DFT results

WC run on HfO2 (space group P42/nmc), (100) surface, 7.2 Å film (remark: doubtful: it includes the strain energy of another functional's geometry) finished: surface energy per unit area = 1.25 J m⁻²